Calculations on InAlO3 (Pm-3m) with MS2 yield a density of states within about 0.2 eV of the Fermi level of 0.202 states/eV per atom.
With LDA, we obtain for AlInCo4 (P-6m2) a density of states within about 0.2 eV of the Fermi level of 1.710 states/eV per atom, a spin polarisation near the Fermi level of -59.42 % and a largest spin moment on one atom of 1.135 μB.